DFT results

## monoclinic MgGa2TiO6 (space group #13)
r2SCAN+rVV10 results
atomic volume: 10 Å³/atom

## rhombohedral Bi2O3 (space group #155)
DFT-r2SCAN results
ρ_calc: 8.65 g/cm³
formation energy with respect to competing phases: 195 meV per atom
energy of cohesion: 3.71 eV atom⁻¹
expt.: Bi2O3 (P21/c): cohesive energy = 1735.6 kJ/mol (298.15 K, enthalpy of atomisation at 298 K); Bi2O3 (α (bismite), P21/c): density = 9.371 g/cm³ (298 K, X-ray density)

## monoclinic RuV2O5 (space group #15)
DFT-HSE06 results
theoretical bandgap energy: 1.4 eV

## Ca3Zn2O5 (space group P21/m)
DFT-r2SCAN results
atomic volume: 13 Å³/atom

## triclinic YNbF6 (space group #2)
DFT-r2SCAN results
heat of formation: -3.7 eV atom⁻¹

## orthorhombic Ru2WReO8 (space group #34)
DFT-r2SCAN results
atomic volume: 10 Å³/atom

## triclinic Cr3Ir4MoO20 (space group #1), (101) facet
DFT-r2SCAN results
E_surf: 0.9 J/m²

## monoclinic Ti2VSiP5 (space group #14)
r2SCAN+rVV10 results
ρ_calc: 4.44 g/cm³
energy of cohesion: 4.95 eV atom⁻¹
electronic density of states at the Fermi level N(EF): 0.196 per eV per atom

## cubic Co7Zn (space group #225)
DFT-r2SCAN results
theoretical bandgap energy: 0.0 eV

## monoclinic Ga2TiO2 (space group #10)
DFT-r2SCAN results
remark: the magnetic order is undecided
magnetic moment per atom: 0.0 μB per atom

## HfMnSb (space group F-43m)
DFT-r2SCAN results
heat of formation: -0.2 eV atom⁻¹

## trigonal Co3RhBi4 (space group #164)
DFT-r2SCAN results
heat of formation: 0.2 eV atom⁻¹

## monoclinic Cu2Mg3MnV4O16 (space group #12)
r2SCAN+U results
ρ_calc: 4.10 g/cm³
formation energy with respect to competing phases: 35 meV per atom

## orthorhombic Lu2RuO6 (space group #61)
DFT-r2SCAN results
heat of formation: -2.6 eV atom⁻¹

## Ag2Th2N2TeSe (space group R3m)
DFT-r2SCAN results
heat of formation: -1.3 eV atom⁻¹

## rhombohedral Sc7Ni3P3S5 (space group #160)
DFT-r2SCAN results
magnetic moment per atom: 0.0 μB per atom

## cubic MgAu2Al (space group #225)
DFT-r2SCAN results
incompressibility: 116 GPa

## trigonal TiO2 (space group #164)
r2SCAN+rVV10 results
magnetic moment per atom: 0.0 μB per atom

## Sc2Te3 (space group Pnma)
r2SCAN+rVV10 results
magnetic moment per atom: 0.0 μB per atom

## Cu2SnPS4F (space group P21)
r2SCAN+rVV10 results
ρ_calc: 3.86 g/cm³
formation energy with respect to competing phases: 93 meV per atom
energy of cohesion: 3.82 eV atom⁻¹

## triclinic Fe3In2O6 (space group #2), start: HSE06
G₀W₀@HSE06 results
HSE06+G0W0 band gap: 1.72 eV
minimum direct quasiparticle gap within a single spin channel (G_0W_0, HSE06 starting point): 1.77 eV
energy separation between spin-up and spin-down conduction band minima from one-shot GW on HSE06: 0.00 eV
exchange splitting of the valence band maximum from G0W0 on top of HSE06: 0.00 eV

## Ni2MoO6 (space group P6322)
r2SCAN+U results
theoretical bandgap energy: 1.5 eV

## NiBTe3 (space group P-1)
r2SCAN+rVV10 results
magnetic moment per atom: 0.0 μB per atom

## hexagonal Sc2Sn (space group #194)
DFT-r2SCAN results
magnetic moment per atom: 0.6 μB per atom